crystal; space group; functional; result
MoZr2GaN5; Pm, no. 6; DFT-r2SCAN; "density 6.25 g/cm³; energy above competing phases 137 meV/atom; cohesive energy 5.96 eV/atom; states at Fermi level 0.01 per eV per atom"
Re2MoNaO6; P-1, no. 2; DFT-r2SCAN; "density 8.83 g/cm³; energy above competing phases 66 meV/atom; cohesive energy 5.66 eV/atom"
Al2ZnSrS5; P2_1, no. 4; DFT-r2SCAN; "density 2.79 g/cm³; energy above competing phases 80 meV/atom; cohesive energy 4.26 eV/atom"
Rh3F4; R3, no. 146; DFT-r2SCAN; "density 7.49 g/cm³; energy above competing phases 91 meV/atom; cohesive energy 4.12 eV/atom; states at Fermi level 0.36 per eV per atom"